Simulation summary

r²SCAN+rVV10 gives monoclinic Rb2AcSbTe4 (P2/m) a mean Bader basin volume V_Bader of Rb of 30.6 Å^3, a mean Bader basin volume V_Bader of Ac of 27.5 Å^3, a mean Bader basin volume V_Bader of Sb of 26.6 Å^3 and a mean Bader basin volume V_Bader of Te of 51.5 Å^3.